First-principles data

Crystal	Space group	Functional	Remark	ΔHf [eV atom⁻¹]
Ag4Pt2InAl	P-6m2	LDA	-	-0.2
WAu6Sn	P4/mmm	HSE06	doubtful: it includes the strain energy of another functional's geometry	0.4
Sr2Sc2Si2O	I4/mmm, #139	HSE06	doubtful: it includes the strain energy of another functional's geometry	-1.4
Nb3Se2 (niobium selenide)	R-3m, #166	PBEsol	-	-0.2
ZrW intermetallic	Fd-3m, #227	r²SCAN+SOC	-	0.2
In2GaN3 (indium gallium nitride)	Imm2, #44	PET-OMAD-S (machine-learned potential)	-	-0.2
CdTa2O6 (cadmium tantalum oxide)	Imm2, #44	AM05	-	-2.5
MgCd2Nd intermetallic	Fm-3m, #225	PBEsol	-	-0.3
CaNbB4	P6/mmm	RPA@r²SCAN	-	-0.5
ordered Rb0.5K0.5Se0.5S0.5	P3m1, #156	MS2	-	-1.1
Sc2GaAlN4	I-4	PET-OMat-S (machine-learned potential)	-	-1.3
IrPt2 intermetallic	P-3m1, #164	RPA@r²SCAN	-	0.1
ordered In0.5Al0.5P0.5As0.5	P-4m2, #115	PBEsol	-	-0.3
Sc6AlN7 (scandium aluminum nitride)	R-3, #148	PET-OMat-S (machine-learned potential)	-	-1.8
KRb3I4Br2Cl2	P1	HSE06	-	-1.4
KLiS (potassium lithium sulfide)	P63/mmc, #194	MACE-MPA-0 (machine-learned potential)	-	-1.2
LaZrAg2Sb2 (lanthanum zirconium silver antimonide)	P-3m1, #164	SevenNet-0 (machine-learned potential)	-	-0.6
Zn2NH	R-3m, #166	r2SCAN	-	0.3
NbGeP	P4/nmm, #129	RPA@r²SCAN	-	-0.6
Cs2Cd2F4BrCl	I4mm, #107	PBEsol	-	-2.1
Ba2SrO3 (barium strontium oxide)	P-3m1, #164	r2SCAN	-	-2.8
GdCoSi (gadolinium cobalt silicide)	P4/nmm, #129	SevenNet-0 (machine-learned potential)	-	-0.8
Ca2HgZnTe4	R3m	PET-MAD-S 1.6 (machine-learned potential)	-	-1.0
ScNi2B2 (scandium nickel boride)	C2/c, #15	PBEsol	-	-0.6
Hf2TiRh3 intermetallic	P4/mmm, #123	PET-OMat-S (machine-learned potential)	-	-0.8
Rb2ThPbSeS3	Pm, #6	r²SCAN+SOC	-	-1.6
PbZnSe2	Pmn21	r2SCAN	-	-0.7
VNbRh6 intermetallic	P4/mmm, #123	r²SCAN+SOC	-	-0.5
AgYS2 (silver yttrium sulfide)	I41/amd, #141	r²SCAN+D3(BJ)	-	-1.6
K2NaTlI4 (potassium sodium thallium iodide)	P2/m, #10	rSCAN	doubtful: it includes the strain energy of another functional's geometry	-1.5
Ag2SnTeO6	R3, #146	MACE-MPA-0 (machine-learned potential)	-	-1.1
AgYAl4 intermetallic	Immm, #71	HSE06	doubtful: it includes the strain energy of another functional's geometry	-0.2